First-principles data

Q: What does HSE06-D3(BJ)//r²SCAN+rVV10 give for the reaction RuCpEt(CO)2 → Ru(C5H5)(CO)2* + Et* (RuCpEt(CO)2 = dicarbonyl(cyclopentadienyl)(ethyl)ruthenium) on amorphous HfO2 with 6.7 OH per nm² (1.19 nm² cell) (remark: not checked against measurements; one patch of a glass that a learned potential made)?
A: The ΔEr for forming the adsorbed products from the non-interacting reactants is 0.13 eV.

Task: estimate the r²SCAN+rVV10 result for HI on the 2×1 reconstructed Si(100) surface terminated by one H per dimer atom (intact molecule, surface coverage 0.85 nm^-2) (remark: not checked against measurements).
Answer: energy of adsorption, negative when adsorption is favorable -0.16 eV

Q: What does r2SCAN give for an O atom (bonded to 3 In and 1 Zn; 3.80 Å from the defect) at an O vacancy holding one H (charge -1; as H on metal; the missing O was bonded to 4 In; nearest metals In at 1.9 Å, In at 2.0 Å, In at 2.5 Å, In at 2.7 Å and Ga at 3.6 Å) in reduced-density amorphous InGaZnO4 (ρ = 5.53 g cm⁻³) (remark: such values missed their lab check; a learned potential made the glass; metals trap two of the electrons, and in HSE06 such forms are almost never as stable as charge +1; includes a lasting rearrangement of the glass)?
A: The NQCC C_Q for ¹⁷O is -1.38 MHz and the asymmetry parameter of the nuclear quadrupole interaction is 0.74.

Q: What does HSE06 ΔSCF on r²SCAN+rVV10 geometries give for a Si atom (in Cl2HOSi; bonded to O and 2 Cl, and to O of the surface) of the adsorbed product of the step O-SiCl3* + H2O → O-SiCl2(OH)* + HCl (earlier: SiCl4 binds at O-H and loses Cl as HCl) on α-cristobalite SiO2(101) with 4.9 single silanols per nm² (coverage 0.61 per nm²) (remark: not checked against measurements; the product may have lower forms)?
A: The Si 2p3/2 XPS peak shift in binding energy, referenced to Si with 4 bonded Cl neighbours in SiCl4 vapour is -1.11 eV.

Task: estimate the r²SCAN+rVV10 result for one HF molecule in Si36N22C28H54 model of a-SiCN:H at 39 at% H (guest at the transition state in a single cell's bottleneck, centred 2.38 Å from the closest atom of the undisturbed network, shortest nonbonded contact H···H = 1.96 Å) (remark: the glass is a bond-switching model; for the intact gas, which may also react with the glass; the barrier is only a lower bound for its path; the top is approximate, as no saddle converged).
Answer: q_Bader(molecule) -0.03 e, intramolecular bond distance 0.936 Å, maximum atomic displacement of the glass 0.19 Å and glass strain energy 0.02 eV

Q: What does transition-state theory on rev-vdW-DF2//r²SCAN+rVV10 give for the reaction Ru(tmm)(CO)3 → Ru(tmm)(CO)2* + CO* (Ru(tmm)(CO)3 = tricarbonyl(trimethylenemethane)ruthenium) at a full inhibitor layer of trichloro(propyl)silane (bound by Si(nPr)Cl3 → SiC3H7Cl2* + Cl*; 1.7 per nm²) on pristine (100) surface of TiN (at a gas pressure of 10 Pa, in a 1.78 nm² simulation cell) (remark: not checked against measurements; from a constrained structure, not a true saddle; the product can fall back, so it assumes a further step that takes 1 s; with estimated vibrations)?
A: The base-10 logarithm of the per-site net rate in s⁻¹ at 150 °C, assuming no competing reactions is -10.2, the base-10 logarithm of the per-site net rate in s⁻¹ at 250 °C, assuming no competing reactions is -10.5 and the base-10 logarithm of the per-site net rate in s⁻¹ at 350 °C, assuming no competing reactions is -11.0.

Q: What does PBEsol ΔSCF on HSE06 geometries give for an O atom (bonded to 2 Si at 1.63 to 1.64 Å with an angle of 125°; 3.0 Å from the defect's centre; 2.8 Å into the amorphous SiO2 from the interface) at a Si dangling bond (backed by three C) with added F (charge 0; 0.3 Å into the amorphous SiO2 from the interface) in a stack of SiO2/4H-SiC(1-100) interface (remark: atoms' shifts narrowly missed their lab check; one small model of the interface)?
A: The oxygen 1s binding energy minus its average over the interior of the amorphous SiO2 lacking the defect is -0.37 eV, the initial-state part of ΔEB(O 1s) w.r.t. the mean EB of interior sites in amorphous SiO2 with the defect absent is -0.15 eV and the screening contribution to the O 1s binding-energy shift with respect to the average inside the a-SiO2 without the defect is -0.22 eV.

Q: What does r2SCAN give for an O atom (bonded to 4 In; 3.15 Å from the defect) at an O vacancy (charge 0; the missing O was bonded to 2 In, 1 Ga and 1 Zn; nearest metals Ga at 1.3 Å, In at 2.0 Å, In at 2.4 Å, Zn at 2.5 Å and In at 3.5 Å) in In-Ga-Zn oxide (amorphous, 4:1:1 metal atomic ratio) (remark: such values missed their lab check; a learned potential made the glass)?
A: The NQCC C_Q for ¹⁷O is -2.41 MHz and the asymmetry parameter of the nuclear quadrupole interaction is 0.84.